DFT results

A (110) slab of titanium (space group #225) (4.3 Å thick layer) was studied in PBE, where its N(E) within ~0.2 eV of EF equals 1.377 states/eV per atom.
An ultrathin sheet of TaHfSe₄ (space group #10) (1-layer slab) was studied in PBE+D3(BJ), where its N(E) within ~0.2 eV of EF equals 0.358 states/eV per atom.
Within r²SCAN, a (110) slab of IrCoAl₂ (space group #225) (8.3 Å thick layer) is found to have a N(E) within ~0.2 eV of EF of 0.551 states/eV per atom.
A (100) slab of HfWNi₄ (space group #12) (7.8 Å thick layer) was studied in PBE, where its N(E) within ~0.2 eV of EF equals 0.912 states/eV per atom.
Nb2WMo (space group Cmmm) was studied in PBEsol, where its N(E) within ~0.2 eV of EF equals 0.610 states/eV per atom, its mean Fermi velocity ⟨vF⟩ equals 6.968 10⁵ m/s, its VRH shear modulus G equals 89.14 GPa, its E_VRH equals 238.2 GPa, its VRH Poisson's ratio equals 0.336 and its polycrystalline P-wave velocity equals 5.527 km/s.
A (100) slab of FeSnAs (space group #31) (4.5 Å thick layer) was studied in PBEsol (remark: doubtful), where its N(E) within ~0.2 eV of EF equals 1.210 states/eV per atom.
A thin (010)-oriented layer of TiPtSi₂ (around 13 Å in thickness, indices relative to the ordered structure's axes, outermost Pt exchanged for Ir) was studied in PBE (remark: doubtful), where its N(E) within ~0.2 eV of EF equals 0.592 states/eV per atom.
Within revPBE, Ni₂CuSn (space group #63) is found to have a N(E) within ~0.2 eV of EF of 0.556 states/eV per atom.
Within PBE, the (010) surface of ZrTiSi2 (space group Pmc21) (5.2 Å film) is found to have a N(E) within ~0.2 eV of EF of 1.243 states/eV per atom.
Within PBEsol, a thin (110)-oriented layer of iron rhodium (approx. thickness 11 Å, Zr instead of the outermost Fe) is found to have a N(E) within ~0.2 eV of EF of 1.026 states/eV per atom, a spin polarisation of the electronic states near the Fermi level of -38.84 % and a largest on-site spin moment of 3.147 Bohr magnetons.
Within r²SCAN, a (0001) slab of hexagonal niobium disilicide (17.5 Å thick layer) is found to have a N(E) within ~0.2 eV of EF of 0.549 states/eV per atom.
Within PW91, a (100) slab of WRuO₄ (space group #65) (13.6 Å thick layer) is found to have a N(E) within ~0.2 eV of EF of 0.630 states/eV per atom.
A (101) slab of PtSi₄ (space group #125) (7.3 Å thick layer) was studied in PBEsol, where its N(E) within ~0.2 eV of EF equals 0.315 states/eV per atom.
A thin (111)-oriented layer of SrBi₃ (approx. thickness 12 Å, Sn instead of the outermost Bi) was studied in PBE+D3(BJ) (remark: doubtful), where its N(E) within ~0.2 eV of EF equals 0.534 states/eV per atom.
Within PBE, the (111) surface of Ta (space group Im-3m) (6.7 Å film) is found to have a N(E) within ~0.2 eV of EF of 1.214 states/eV per atom.
alpha-NbPd₃ was studied in r²SCAN, where its N(E) within ~0.2 eV of EF equals 0.443 states/eV per atom and its mean Fermi velocity ⟨vF⟩ equals 4.840 10⁵ m/s.
CrB-type calcium monosilicide was studied in WC, where its N(E) within ~0.2 eV of EF equals 0.460 states/eV per atom.
Within WC, a (110) slab of PbBi (space group #123) (12.5 Å thick layer) (remark: doubtful: the k-mesh, or the interpolation on it, may be too coarse) is found to have a N(E) within ~0.2 eV of EF of 0.604 states/eV per atom.
Within LDA, the (100) surface of RuNi (space group C2/m) (8.3 Å film) is found to have a N(E) within ~0.2 eV of EF of 1.366 states/eV per atom.
A thin (101̄0)-oriented layer of CaGa₂ (approx. thickness 8 Å, Al instead of the outermost Ga) was studied in r²SCAN (remark: doubtful), where its N(E) within ~0.2 eV of EF equals 0.623 states/eV per atom.
Within PBEsol, a (112̄0) slab of nickel monoaluminide (space group #166) (8.1 Å thick layer) is found to have a N(E) within ~0.2 eV of EF of 0.601 states/eV per atom.
Within PBE, a (100) slab of HfNi₂Si₂ (space group #139) (7.5 Å thick layer) is found to have a N(E) within ~0.2 eV of EF of 0.842 states/eV per atom.
Within PBE, a (001) slab of gold (space group #225) (14.6 Å thick layer) is found to have a N(E) within ~0.2 eV of EF of 0.263 states/eV per atom.
Within PBE+D3(BJ), the (100) surface of AgCuIn4 (space group I422) (10.2 Å film) (remark: doubtful) is found to have a N(E) within ~0.2 eV of EF of 0.449 states/eV per atom.